Computed values

Hf1 Mn1 O3 (space group R3c) by LDA → largest spin moment on one atom 3.766 μB
Lu1 S2 Se2 Ta1 (space group Pm), ultrathin sheet, 2 layers by LDA → density of states within about 0.2 eV of the Fermi level 0.130 states/eV per atom